First-principles data

Mn0.25In0.75Pd3 (I4/mmm), random alloy by r²SCAN => mean absolute spin magnetic moment within Mn atomic spheres 4.24 μB